Compound  Space group  Case  Method  Computed Eg [eV]  lab value
monoclinic Zn2TiO4  C2/m  in the unit cell of Zn2HfO4  SCAN+rVV10  2.53  unstrained Zn2TiO4 (cubic inverse spinel, Fd-3m): optical gap 3.44 eV (direct Tauc plot, phase assigned within multiphase powder, diffuse reflectance Tauc plot)
tetragonal Nb2MoAu2  I4/mmm  -  HSE06  0.00  -
Ir4Ni  I4/m  -  HSE06  0.00  -
monoclinic SnO2  C2/m  -  r²SCAN  1.83  SnO2 (tetragonal, P42/mnm): band gap 3.6 eV